Simulation summary

[ωB97X-D3(BJ)] intermediate of the gas-phase ligand exchange Ni(acac)2 + AlH(CH3)2 → NiH(acac) + Al(acac)(CH3)2, triplet, with both the old and the new bonds; acac: acetylacetonate: Al-O internuclear distance for the bond formed in going from reactants to products = 1.87 Å, Mayer bond order of the Al–O bond formed in the reaction = 0.55